Crystal; Space group; System; Method; Average nearest-neighbor outward relaxation at the defect site [Å]; Largest host-atom relaxation distance [Å]
rhombohedral MgZnSn2O6; R3; neutral antisite magnesium on the zinc sublattice (Mg_Zn), periodic cell with 40 atoms; PBE; -0.016; 0.032